Simulation summary

PET-OMat-S (machine-learned potential) predicts that hexagonal MnCuGa(112̄0) (P6̄m2) (4.1 Å thin film) has a surface energy per unit area of 1.26 J/m². r2SCAN predicts that a nickel-on-rhodium substitution (NiRh) in monoclinic RhCoCuAl₃ (C2) (1-in-4 replacement) has an a-axis length of 4.143 Å, a unit cell dimension b of 12.47 Å, a c-axis length of 2.876 Å, an average of the 14 shortest interatomic distances from the doping site of 2.686 Å and a ΔV/V (per-atom volumes) of -1.078 %. HSE06 gives a freestanding sheet of Mo₂SSe₂Te a theoretical largest energy gap near the Fermi level of 1.869 eV and a theoretical energy of the lowest unoccupied state relative to the highest occupied state of 1.869 eV. r2SCAN gives CoPtGe4 (R-3m) an a-axis length of 4.064 Å, a c-axis length of 20.54 Å, a theoretical density of 9.233 g cm⁻³, an average distance from each atom to its closest neighbor of 2.445 Å and a minimum atomic pair distance r_min of 2.393 Å. BEEF-vdW predicts that a phosphorus-on-tin substitution (PSn) (next to 2 Ge and 2 Sn) in triclinic SnGe₃ (P1̄) (1-in-8 replacement) has a N(E) within ~0.4 eV of EF of 0.148 states/eV per atom. PBEsol gives rhombohedral Ge₄C(112̄0) (R3̄m) (5.6 Å thin film) a theoretical band gap of 0.00 eV. HSE06 gives orthorhombic Au₃TaSe₂S₂ (Cmm2) an average distance from S to its 4 nearest neighbors of 2.459 Å. r2SCAN+rVV10 gives tetragonal V₂MoO₆ (P4₂/mnm) (remark: doubtful: it includes the strain energy of another functional's geometry) a heat of formation of -2.44 eV per atom. HSE06 gives triclinic Ca₂CrN₃(100) (P1̄) (4.7 Å thin film) an electron affinity of 1.38 eV. MACE-MPA-0 (machine-learned potential) gives neutral phosphorus on the gallium site (PGa) (site 4 of 4) in rhombohedral InGa₄P₄As (R3m) (pure-element reservoirs, 30-atom supercell) a ΔEf of 2.22 eV. r2SCAN gives neutral arsenic on the indium site (AsIn) (site 5 of 6) in monoclinic In₆GaP₄As₃ (Cm) (pure-element reservoirs, 42-atom supercell) a ΔEf of 2.12 eV. r2SCAN predicts that tetragonal Ta₄RhCo (P4/mcc) has a N(E) within ~0.4 eV of EF of 0.804 states/eV per atom.